Calculations on Hg4SSe3 [R-3m] with PET-OMat-S (machine-learned potential) yield a lowest optical phonon at the zone centre (negative if imaginary) of -108.4 cm⁻¹.

With TM, we obtain for tetragonal Cs2MgGeTe4 [I-42m] a volume of 37.1 Å³/atom.

Calculations on rhombohedral lead tin selenide (Pb3SnSe4) [R-3m] with PET-MAD-S 1.6 (machine-learned potential) yield a formation energy of -0.62 eV/atom.

With DFT-PBEsol, we obtain for CaInAlGe2 [P3m1] a density of states within about 0.2 eV of the Fermi level of 0.130 states/eV per atom, a shear modulus (Hill average) of 31.78 GPa, a Young's modulus (Hill average) of 79.91 GPa, an elastic constant C11 of 110.8 GPa, an elastic constant C12 of 41.21 GPa and an elastic constant C13 of 29.62 GPa.

Calculations on W2Nb [Cmcm] (-1.2% biaxial strain in the (100) plane) with HISS+SOC yield a density of states within about 0.2 eV of the Fermi level of 0.330 states/eV per atom, an energy relative to the unstrained cell of 7.317 meV/atom and a mean in-plane stress, positive in tension of -6.218 GPa.

With DFT (r2SCAN), we obtain for monoclinic ordered Cs1.5Rb0.5PdTe2 [C2] a shortest distance from Pd to its first shell of neighbours of 2.669 Å and a longest distance from Pd to its first shell of neighbours of 2.684 Å.

With PET-OMat-S (machine-learned potential), we obtain for Ca2AuBi [Fm-3m] (-1.5% biaxial strain in the (001) plane) (remark: without LO-TO splitting) a highest zone-center phonon of 173 cm-1.

Calculations on tetragonal lanthanum silver silicide (LaAgSi) [I4_1md] ((001) biaxial strain, ε = +2.4%) with optB86b-vdW yield a calculated band gap of 0.00 eV.

Calculations on trigonal Sb2AlAs3 [P-3m1] with PET-MAD-S 1.6 (machine-learned potential) yield a volume of 22.4 Å³/atom.

Calculations on tetragonal K2TeI4 [I4/mmm] with DFT-PBEsol yield a calculated band gap of 1.34 eV.

Calculations on trigonal hafnium titanium molybdenum nitride (Hf2Ti3MoN6) [P-3m1] with r2SCAN+rVV10 yield a volume of 10.2 Å³/atom.

Calculations on monoclinic Cd2Si2P3Bi [C2] with HISS yield a calculated smallest direct gap of 1.460 eV.

With hybrid DFT (HSE06), we obtain for hexagonal gold selenide (AuSe2) [P6_3/mmc] a calculated band gap of 0.00 eV.

Calculations on trigonal barium magnesium copper silicide (BaMgCu2Si2) [P-3m1] with hybrid DFT (HSE06) yield a formation energy of -0.26 eV/atom.

With PET-OMat-S (machine-learned potential), we obtain for orthorhombic W3Zn2CdAl6 intermetallic [Fmmm] a formation energy of 0.00 eV/atom.

Calculations on trigonal In7Pb2 intermetallic [P-31m] with MS-PBEl yield a calculated band gap of 0.00 eV.